DFT results

## Zr$_{4}$AgZn in P4/mmm, no. 123
r²SCAN results
atomic volume: 20.8 Å³/atom

## Sn$_{3}$Se$_{4}$Te$_{2}$ in P$\bar{3}$m1, no. 164
rev-vdW-DF2 results
remark: doubtful: it relaxed to a cell whose proportions differ from the given one's by over 8%
atomic volume: 28.6 Å³/atom

## LaRuP in P6$_{3}$/mmc, no. 194
WC results
atomic volume: 20.1 Å³/atom

## YVS$_{4}$ in P$\bar{1}$, no. 2, at 3 GPa
HSE06+D3 results
atomic volume: 22.1 Å³/atom